Calculated properties

When monoclinic Cd₂Zn₂STe₂Se (Pm, #6) is calculated with PET-OMAD-S (machine-learned potential), the lowest zone-center optical phonon frequency (negative if imaginary) is 30.78 cm^-1.